CaPt2Sn2 (P21/m)
functional: DFT-r2SCAN
electronic DOS at the Fermi energy: 0.39 per eV per atom

Ca2RhGa2 (C2/m, monoclinic)
functional: DFT-r2SCAN
electronic DOS at the Fermi energy: 0.44 per eV per atom

V5WMo2 (Pbam, orthorhombic)
functional: DFT-r2SCAN
electronic DOS at the Fermi energy: 0.78 per eV per atom

CePdIn (P-62m, hexagonal)
functional: DFT-r2SCAN
electronic DOS at the Fermi energy: 1.13 per eV per atom

Ti2PtCu2AuZn2 (P-4m2, tetragonal)
functional: DFT-r2SCAN
electronic DOS at the Fermi energy: 0.64 per eV per atom

Mg6CuIn (I4/mmm, tetragonal)
functional: DFT-r2SCAN
electronic DOS at the Fermi energy: 0.36 per eV per atom

Gd2Fe3Si5 (P4/mnc)
functional: DFT-r2SCAN
electronic DOS at the Fermi energy: 0.24 per eV per atom

Mg7Ir2Au2 (P-1, triclinic)
functional: DFT-r2SCAN
electronic DOS at the Fermi energy: 0.38 per eV per atom

Ta2VRu3 (Pmma)
functional: DFT-r2SCAN
electronic DOS at the Fermi energy: 0.58 per eV per atom

WCo10B3 (Fm-3m, cubic)
functional: DFT-r2SCAN
electronic DOS at the Fermi energy: 0.53 per eV per atom

V2WCr (P4/mmm)
functional: DFT-r2SCAN
electronic DOS at the Fermi energy: 0.91 per eV per atom

Cs2NaYbI6 (Fm-3m, cubic)
functional: r2SCAN+rVV10
electronic DOS at the Fermi energy: 0.63 per eV per atom

Zr3MnRh2 (P4/mmm, tetragonal)
functional: DFT-r2SCAN
electronic DOS at the Fermi energy: 0.72 per eV per atom

Sr2LaTi2O7 (Cm, monoclinic)
functional: r2SCAN+U
electronic DOS at the Fermi energy: 0.058 per eV per atom

Sc14MgZr (Amm2)
functional: DFT-r2SCAN
electronic DOS at the Fermi energy: 0.89 per eV per atom

KCuScSe3 (P21/m)
functional: r2SCAN+rVV10
electronic DOS at the Fermi energy: 0.45 per eV per atom